DFT results

At the r²SCAN+rVV10 level, BaAlGaPo₄ (space group I222, No. 23) shows a directional harmonic mean hole mass ⟨1/mh*⟩⁻¹ of 0.225 m0. According to HSE06, NbNi₂Si₃ (space group Cm, No. 8) has a mean atomic volume of 14 Å³/atom. According to PBEsol, Al2Y (space group I4/mmm) (remark: without LO-TO splitting) has a highest-frequency Γ mode without LO–TO splitting of 279 1/cm. At the r²SCAN+D3(BJ) level, Cs6OPo2 (space group P-3m1) shows a mean atomic volume of 44 Å³/atom. According to r2SCAN, Ba₂IrPtO₆ (space group Fm3̄m, No. 225) (remark: not the ground state; doubtful) has a net spin moment of 0.3 μB per atom. According to SOGGA, Mg2Zn5S7 (space group R3m) has a directional harmonic mean hole mass ⟨1/mh*⟩⁻¹ of 0.537 m0. At the GW (G0W0@r²SCAN) level, Mg3Hg2Se5 (space group R3m) (on the lattice of Cd3Hg2Se5) shows a computed band gap of 1.2 eV. At the r²SCAN+D3(BJ)-ATM level, TiPd₂In (space group P4/mmm, No. 123) shows a density of states within about 0.2 eV of the Fermi energy of 0.523 states/eV per atom and an average vF of 3.710 10⁵ m/s. According to PET-OMat-S (machine-learned potential), Ti5VAu2 (space group P-4m2) has a bulk modulus B0 of 141 GPa. According to PET-OMat-S (machine-learned potential), Ag7Al (space group Fm-3m) has a formation energy from the elements of 0.0 eV per atom. Experiment gives unstrained B (beta-rhombohedral, R-3m) an electronic permittivity of 8.4 (polycrystal, short-wavelength side of the 21 um absorption band). Experiment gives unstrained B (phase not stated) a refractive index of 3.4. At the PBEsol level, alpha-B (space group R3̄m, No. 166) (uniaxial strain ∥ [112̄0]: +1.5%) shows a lowest zone-center optical phonon frequency (negative if imaginary) of 488.1 1/cm, a ⟨ε∞⟩ of 9.503 and a static refractive index n(0) averaged over directions of 3.083. At the PBEsol level, TlCdInBr₆ (space group P312, No. 149) shows a mean atomic volume of 34 Å³/atom. According to rVV10, Pd₂AgSb (space group Fm3̄m, No. 225) has a mean atomic volume of 18 Å³/atom. At the EAM (force field) level, ZrNi₆Al (space group P4/mmm, No. 123) (ε_biax = +3% in the (110) plane) shows a lowest zone-center optical phonon frequency (negative if imaginary) of 96.33 1/cm. At the PBEsol level, YCuOSe (space group P4/nmm, No. 129) shows a mean atomic volume of 16 Å³/atom. At the HSE06 level, La3AuCu2 (space group P4/mmm) shows a formation energy from the elements of -0.4 eV per atom. According to r2SCAN, Hf₃TiO₈ (space group C2/m, No. 12) (remark: without LO-TO splitting) has a highest-frequency Γ mode without LO–TO splitting of 806 1/cm. According to LDA, Fe5Sn (space group P-3m1) has a net spin moment of 1.9 μB per atom. At the PBEsol level, CdBeZn2S4 (space group R3m) shows a computed Eg (direct) of 1.738 eV. According to PBEsol, WPd₂In (space group P4/mmm, No. 123) has a calculated density of 13.34 g/cc, a mean NN distance of 2.772 Å, a lattice parameter a of 2.848 Å, a unit-cell edge length c of 7.852 Å and an average Pd-site bond length (12 nearest neighbors) of 2.825 Å. At the PET-OMAD-S (machine-learned potential) level, Ga₃AlPSb₃ (space group Pmm2, No. 25) shows a mean atomic volume of 26 Å³/atom. According to PBEsol, Ca₂Au₄ZnGaIn₂ (space group C222, No. 21) has a formation energy from the elements of -0.5 eV per atom. At the PET-OMAD-S (machine-learned potential) level, BeMgSe₂ (space group I4̄2d, No. 122) shows a bulk modulus B0 of 59 GPa. According to HSE06, Al2TaNbO8 (space group Imm2) has a calculated density of 6.145 g/cc, a mean NN distance of 1.894 Å, a lattice parameter a of 6.457 Å, a unit cell dimension b of 6.468 Å, a unit-cell edge length c of 5.899 Å and an average bond length from Nb to its 6 closest atoms of 1.977 Å.